Simulation summary

Q: What does HSE06 give for Ga substituting for Al in hexagonal CsAlF4 [P-62m] (1 in 6)?
A: The substitution energy is 3.7 eV.

Q: What does HSEsol give for the In₂Sn₅(100) surface [Immm] (6.7 Å slab) (remark: doubtful)?
A: The mean density of states in a window of roughly ±0.2 eV centred on EF is 0.376 states/eV per atom.